Computed values

Within DFT-r2SCAN, zirconium titanium tin oxide (Zr₂TiSnO₈) (space group P2) is found to have an electron density of states mass of 5.4 m_e, an effective density of conduction states at 300 K of 3.2e+20 per cm³, a distance to the next conduction band of 0.46 eV, a hole mass of 3.2 m_e, a hole density of states mass of 4.5 m_e and an effective density of valence states at 300 K of 2.4e+20 per cm³.